Calculations on Au₂Ga₂S₃Se (No. 5) with HSE yield a computed band gap of 1.80 eV.
With AM05, we obtain for RbNaMgO2 (C2/c) a formation energy of -1.78 eV/atom.
Calculations on In₂Ga₃BP₆ (No. 25) with GFN1-xTB (tight binding) yield a shear modulus (Hill average) of 35.24 GPa, a Young's modulus (Hill average) of 92.45 GPa, a Poisson's ratio (Hill average) of 0.312, a Vickers hardness (empirical estimate) of 5.321 GPa, a longitudinal speed of sound in a polycrystal of 5.629 km/s and a transverse speed of sound in a polycrystal of 2.944 km/s.
Calculations on Ta₂Nb₂Pt (No. 8) with HSE yield a computed band gap of 0.00 eV.
Calculations on MnIn₄ (No. 229) with r²SCAN yield a density of 7.024 g/cm³, a mean distance to the nearest neighbour of 2.703 Å, a lattice constant a of 6.241 Å and a mean distance from the In site to its 2 nearest neighbours of 2.703 Å.
With GGA-PBEsol, we obtain for Hf2MoCu (Fm-3m) a volume of 17.0 Å³/atom.
With PBEsol+D3(BJ), we obtain for Zn2AlNO2 (Cmc21) a hole mass (harmonic mean over directions) of 0.974 m_e.
With r²SCAN, we obtain for LiFeBr₄ (No. 65) (remark: doubtful: it relaxed to a cell whose proportions differ from the given one's by over 8%) a computed band gap of 0.78 eV.
With HSE, we obtain for In₃PtSn₈ (No. 221) a computed band gap of 0.00 eV.
Calculations on TiMoReS₆ (No. 8) (at 3 GPa) with HSE06+D3(BJ) yield a volume of 16.0 Å³/atom.
Calculations on Al₂Se₂S (No. 8) with HSE06+D3(BJ) yield a bulk modulus of 49 GPa.
With GGA-PBEsol, we obtain for Y₂PtAg (No. 225) (remark: without LO-TO splitting) a highest zone-center phonon frequency of 170 cm-1.